According to ωB97M-V//PBE0-D3(BJ), the gas-phase reaction BH2N(CH3)2 → BH2NCH3 + CH3 (remark: not checked against measurements) has a reaction enthalpy at 298 K of 372.9 kJ/mol.

According to PW6B95-D3(BJ)//ωB97X-D3(BJ), the formation of SiHCl2 and H2O from SiH2Cl2 and OH via gas-phase abstraction has a reaction enthalpy at 298 K of -111.1 kJ/mol.

At the CCSD(T)//PBE0-D3(BJ) level, the gas-phase reaction Zn(C2H5)(acac) → Zn(C2H5)(CH3) + CH3C(O)CHCO (acac: acetylacetonate) (remark: not checked against measurements) shows a reaction enthalpy at 298 K of 229.1 kJ/mol.

According to r2SCAN+rVV10//PBE0-D3(BJ), the gas-phase reaction CH3C(O)CHCCH2 → CH3CO + CH2CCH (remark: not checked against measurements) has a reaction enthalpy at 298 K of 302.7 kJ/mol.

According to PBE0-D3(BJ), the gas-phase reaction Ti(N(CH3)2)3Cp → Ti(N(CH3)2)2Cp + N(CH3)2 (remark: not checked against measurements) has a reaction enthalpy at 298 K of 256.2 kJ/mol and a reaction entropy at 298 K and 1 bar of 202 J/(mol K).

At the r2SCAN-D4//PBE0-D3(BJ) level, the gas-phase reaction Al(CH3CH(CH3)O)(CH3)2 → Al(CH3)3 + CH3CHO (remark: not checked against measurements) shows a reaction enthalpy at 298 K of 179.0 kJ/mol.

At the CCSD(T)//ωB97X-D3(BJ) level, the gas-phase reaction WF6 + Si(OCH3)(OSiH3)3 → W(CH3O)F5 + SiF(OSiH3)3 (second reactant: a molecular model of a methoxy group; surface modeled: silica) (remark: not checked against measurements) shows a reaction enthalpy at 298 K of -60.1 kJ/mol.

According to ωB97M-V//ωB97X-D3(BJ), the gas-phase reaction WCl5 + Si(NH2)4 → W(NH2)Cl4 + SiCl(NH2)3 (second reactant: a molecular model of an amino group; surface modeled: silicon nitride) (remark: not checked against measurements; strong spin-orbit coupling is left out) has a reaction enthalpy at 298 K of -68.8 kJ/mol, a Gibbs energy of reaction at 100 °C and 1 bar of -77.1 kJ/mol, a Gibbs energy of reaction at 200 °C and 1 bar of -79.5 kJ/mol, a Gibbs energy of reaction at 300 °C and 1 bar of -82.0 kJ/mol and a Gibbs energy of reaction at 400 °C and 1 bar of -84.5 kJ/mol.